Simulation summary

* SiH2I adsorbate on RuSi(110) in the CsCl structure, terminated by both Ru and Si, carrying 12.3 preadsorbed F per nm², 0.97 nm² surface supercell: rev-vdW-DF2 (remark: the surface itself rearranges; the layer rearranges into a lower form than its reference; an adsorbed state may be short-lived; the layer has a lower arrangement that the search missed; may include a further rebuilding of the surface) d_Si–I of the adsorbed species 2.71 angstrom